formula  case  method  remark  result
gas-phase reaction Cu(dmap)2 + H2 → CuH(dmap) + Hdmap  dmap: 1-dimethylamino-2-propoxo  PBE0-D3(BJ)  -  magnitude of the transition state's imaginary frequency 1184 cm-1; H-H distance in the transition state (breaking bond) 1.012 Å; Cu-O distance in the transition state (breaking bond) 2.210 Å; O-H distance in the transition state (forming bond) 1.262 Å; Cu-H distance in the transition state (forming bond) 1.897 Å
the gas-phase reaction InMe2(StBu) → InMe2(SH) + Me2C=CH2  -  PBE0-D3(BJ)  -  magnitude of the transition state's imaginary frequency 674 cm-1; C-H distance in the transition state (breaking bond) 1.211 Å; S-C distance in the transition state (breaking bond) 2.825 Å; S-H distance in the transition state (forming bond) 1.879 Å
gas-phase reaction NbHCl4 → NbCl3 + HCl  -  ωB97M-V  spin-contaminated  magnitude of the transition state's imaginary frequency 439 cm-1; Nb-H distance in the transition state (breaking bond) 2.203 Å; Nb-Cl distance in the transition state (breaking bond) 2.653 Å; Cl-H distance in the transition state (forming bond) 1.344 Å
the gas-phase reaction MgEt2 + NH3 → MgEt(NH2) + C2H6  -  PBE0-D3(BJ)  -  magnitude of the transition state's imaginary frequency 1356 cm-1; N-H distance in the transition state (breaking bond) 1.291 Å; Mg-C distance in the transition state (breaking bond) 2.262 Å; C-H distance in the transition state (forming bond) 1.489 Å; Mg-N distance in the transition state (forming bond) 2.041 Å
gas-phase reaction Hf(MeCp)(OiPr)3 → Hf(MeCp)(OH)(OiPr)2 + propene  -  PBE0-D3(BJ)  -  magnitude of the transition state's imaginary frequency 1874 cm-1; C-H distance in the transition state (breaking bond) 1.327 Å; O-C distance in the transition state (breaking bond) 1.994 Å; O-H distance in the transition state (forming bond) 1.322 Å
gas-phase reaction Ru(iPr-amd)2 + H2O → Ru(OH)(iPr-amd) + HiPr-amd  iPr-amd: N,N'-diisopropylacetamidinato  PBE0-D3(BJ)  -  magnitude of the transition state's imaginary frequency 446 cm-1; O-H distance in the transition state (breaking bond) 1.126 Å; Ru-N distance in the transition state (breaking bond) 2.834 Å; N-H distance in the transition state (forming bond) 1.379 Å; Ru-O distance in the transition state (forming bond) 2.137 Å
gas-phase reaction SiF2(CH3)2 → SiF2CH2 + CH4  -  PBE0-D3(BJ)  -  magnitude of the transition state's imaginary frequency 1029 cm-1; C-H distance in the transition state (breaking bond) 1.781 Å; Si-C distance in the transition state (breaking bond) 2.134 Å; C-H distance in the transition state (forming bond) 1.296 Å
the gas-phase reaction CH3NHCH2CH2N(CH3)CH3 → CH3N(CH3)CH2CH2NCH2 + H2  -  PBE0-D3(BJ)  -  magnitude of the transition state's imaginary frequency 1178 cm-1; C-H distance in the transition state (breaking bond) 1.563 Å; N-H distance in the transition state (breaking bond) 2.295 Å; H-H distance in the transition state (forming bond) 1.122 Å
gas-phase reaction AlH2(iPr-amd) → AlH2(CH3) + CH3CH(CH3)NC(CH3)NCHCH3  iPr-amd: N,N'-diisopropylacetamidinate  PBE0-D3(BJ)  a bond opens before this saddle, over an unknown barrier  magnitude of the transition state's imaginary frequency 441 cm-1; C-C distance in the transition state (breaking bond) 2.134 Å; Al-N distance in the transition state (breaking bond) 3.137 Å; Al-C distance in the transition state (forming bond) 2.111 Å
gas-phase reaction VO(OtBu)3 → VO(OH)(OtBu)2 + Me2C=CH2  -  PBE0-D3(BJ)  -  magnitude of the transition state's imaginary frequency 640 cm-1; C-H distance in the transition state (breaking bond) 1.167 Å; O-C distance in the transition state (breaking bond) 2.542 Å; O-H distance in the transition state (forming bond) 1.642 Å
gas-phase reaction Ta(tBu)Cl4 → TaHCl4 + Me2C=CH2  -  PBE0-D3(BJ)  -  magnitude of the transition state's imaginary frequency 463 cm-1; C-H distance in the transition state (breaking bond) 1.590 Å; Ta-C distance in the transition state (breaking bond) 2.638 Å; Ta-H distance in the transition state (forming bond) 1.764 Å
gas-phase reaction In(tBu)3 → InH(tBu)2 + Me2C=CH2  -  PBE0-D3(BJ)  -  magnitude of the transition state's imaginary frequency 942 cm-1; C-H distance in the transition state (breaking bond) 1.666 Å; In-C distance in the transition state (breaking bond) 2.425 Å; In-H distance in the transition state (forming bond) 1.873 Å
gas-phase reaction Li(OEt) → Li(OH) + C2H4  -  PBE0-D3(BJ)  -  magnitude of the transition state's imaginary frequency 1124 cm-1; C-H distance in the transition state (breaking bond) 1.649 Å; O-C distance in the transition state (breaking bond) 1.509 Å; O-H distance in the transition state (forming bond) 1.097 Å
gas-phase reaction Ge(NEt2)2 → Ge(NHEt)(NEt2) + C2H4  -  PBE0-D3(BJ)  -  magnitude of the transition state's imaginary frequency 1014 cm-1; C-H distance in the transition state (breaking bond) 1.706 Å; N-C distance in the transition state (breaking bond) 1.527 Å; N-H distance in the transition state (forming bond) 1.151 Å
gas-phase reaction B(OMe)3 + HF → BF(OMe)2 + MeOH  -  PBE0-D3(BJ)  -  magnitude of the transition state's imaginary frequency 909 cm-1; F-H distance in the transition state (breaking bond) 1.209 Å; B-O distance in the transition state (breaking bond) 1.521 Å; O-H distance in the transition state (forming bond) 1.148 Å; B-F distance in the transition state (forming bond) 1.777 Å
gas-phase reaction SiMe3(NEt2) + HF → SiMe2F(NEt2) + CH4  -  PBE0-D3(BJ)  -  magnitude of the transition state's imaginary frequency 807 cm-1; F-H distance in the transition state (breaking bond) 1.236 Å; Si-C distance in the transition state (breaking bond) 2.205 Å; C-H distance in the transition state (forming bond) 1.288 Å; Si-F distance in the transition state (forming bond) 2.109 Å
the gas-phase reaction Al(CH3)2Cp → Al(cyclo[CCHCHCHCH])(CH3) + CH4  -  PBE0-D3(BJ)  -  magnitude of the transition state's imaginary frequency 1235 cm-1; C-H distance in the transition state (breaking bond) 1.582 Å; Al-C distance in the transition state (breaking bond) 2.252 Å; C-H distance in the transition state (forming bond) 1.328 Å
gas-phase reaction GaH2(NMe2) → GaH3 + MeN=CH2  -  PBE0-D3(BJ)  -  magnitude of the transition state's imaginary frequency 665 cm-1; C-H distance in the transition state (breaking bond) 1.718 Å; Ga-N distance in the transition state (breaking bond) 2.072 Å; Ga-H distance in the transition state (forming bond) 1.696 Å
gas-phase reaction SnI4 + H2O → SnI3(OH) + HI  -  PBE0-D3(BJ)  -  magnitude of the transition state's imaginary frequency 414 cm-1; O-H distance in the transition state (breaking bond) 1.223 Å; Sn-I distance in the transition state (breaking bond) 3.885 Å; I-H distance in the transition state (forming bond) 1.872 Å; Sn-O distance in the transition state (forming bond) 2.045 Å
gas-phase reaction Al(EtCp) → AlH + cyclo[C(CHCH3)CHCHCHCH]  -  PBE0-D3(BJ)  -  magnitude of the transition state's imaginary frequency 104 cm-1; C-H distance in the transition state (breaking bond) 2.688 Å; Al-C distance in the transition state (breaking bond) 2.15 Å; Al-H distance in the transition state (forming bond) 1.606 Å
the gas-phase reaction SiH3Cl + NH3 → SiH2Cl(NH2) + H2  -  PBE0-D3(BJ)  -  magnitude of the transition state's imaginary frequency 1443 cm-1; N-H distance in the transition state (breaking bond) 1.234 Å; Si-H distance in the transition state (breaking bond) 1.815 Å; H-H distance in the transition state (forming bond) 1.120 Å; Si-N distance in the transition state (forming bond) 1.847 Å
gas-phase reaction IrHCl2 → IrCl + HCl  -  PBE0-D3(BJ)  -  magnitude of the transition state's imaginary frequency 747 cm-1; Ir-H distance in the transition state (breaking bond) 2.365 Å; Ir-Cl distance in the transition state (breaking bond) 2.350 Å; Cl-H distance in the transition state (forming bond) 1.312 Å
gas-phase reaction Si2H6 + HF → SiH3F + SiH4  -  PBE0-D3(BJ)  -  magnitude of the transition state's imaginary frequency 1158 cm-1; F-H distance in the transition state (breaking bond) 1.199 Å; Si-Si distance in the transition state (breaking bond) 2.569 Å; Si-H distance in the transition state (forming bond) 1.816 Å; Si-F distance in the transition state (forming bond) 1.961 Å
the gas-phase reaction MoO2Br2 + NH3 → MoO2Br(NH2) + HBr  -  PBE0-D3(BJ)  -  magnitude of the transition state's imaginary frequency 603 cm-1; N-H distance in the transition state (breaking bond) 1.328 Å; Mo-Br distance in the transition state (breaking bond) 3.617 Å; Br-H distance in the transition state (forming bond) 1.649 Å; Mo-N distance in the transition state (forming bond) 2.036 Å
gas-phase reaction SiMe3(NMe2) + H2O → SiMe3(OH) + HNMe2  -  PBE0-D3(BJ)  -  magnitude of the transition state's imaginary frequency 607 cm-1; O-H distance in the transition state (breaking bond) 1.344 Å; Si-N distance in the transition state (breaking bond) 1.898 Å; N-H distance in the transition state (forming bond) 1.154 Å; Si-O distance in the transition state (forming bond) 2.190 Å
the gas-phase reaction Nb(OiPr)5 → Nb(OH)(OiPr)4 + propene  -  PBE0-D3(BJ)  -  magnitude of the transition state's imaginary frequency 998 cm-1; C-H distance in the transition state (breaking bond) 1.208 Å; O-C distance in the transition state (breaking bond) 2.338 Å; O-H distance in the transition state (forming bond) 1.567 Å
the gas-phase reaction Li(iPr-amd) + H2O → Li(OH) + HiPr-amd  iPr-amd: N,N'-diisopropylacetamidinato  PBE0-D3(BJ)  -  magnitude of the transition state's imaginary frequency 137 cm-1; O-H distance in the transition state (breaking bond) 1.051 Å; Li-N distance in the transition state (breaking bond) 2.349 Å; N-H distance in the transition state (forming bond) 1.556 Å; Li-O distance in the transition state (forming bond) 1.851 Å
gas-phase reaction SeH(NHtBu) → SeH(NH2) + Me2C=CH2  -  PBE0-D3(BJ)  -  magnitude of the transition state's imaginary frequency 1175 cm-1; C-H distance in the transition state (breaking bond) 1.664 Å; N-C distance in the transition state (breaking bond) 1.564 Å; N-H distance in the transition state (forming bond) 1.150 Å
gas-phase reaction SiMe3(NEt2) + H2O → SiMe2(NEt2)(OH) + CH4  -  PBE0-D3(BJ)  -  magnitude of the transition state's imaginary frequency 1215 cm-1; O-H distance in the transition state (breaking bond) 1.215 Å; Si-C distance in the transition state (breaking bond) 2.259 Å; C-H distance in the transition state (forming bond) 1.364 Å; Si-O distance in the transition state (forming bond) 1.973 Å
gas-phase reaction Si(NHiPr)(OMe)3 → SiH(OMe)3 + HN=CMe2  -  PBE0-D3(BJ)  -  magnitude of the transition state's imaginary frequency 560 cm-1; C-H distance in the transition state (breaking bond) 1.910 Å; Si-N distance in the transition state (breaking bond) 1.874 Å; Si-H distance in the transition state (forming bond) 1.636 Å
gas-phase reaction Ti(NMe2)3(O2CH) → TiH(NMe2)3 + CO2  -  PBE0-D3(BJ)  -  magnitude of the transition state's imaginary frequency 264 cm-1; C-H distance in the transition state (breaking bond) 1.867 Å; Ti-O distance in the transition state (breaking bond) 2.580 Å; Ti-H distance in the transition state (forming bond) 1.787 Å
the gas-phase reaction Ti(MeCp)(NMe2)3 → Ti(MeCp)H(NMe2)2 + MeN=CH2  -  PBE0-D3(BJ)  -  magnitude of the transition state's imaginary frequency 182 cm-1; C-H distance in the transition state (breaking bond) 1.831 Å; Ti-N distance in the transition state (breaking bond) 2.841 Å; Ti-H distance in the transition state (forming bond) 1.753 Å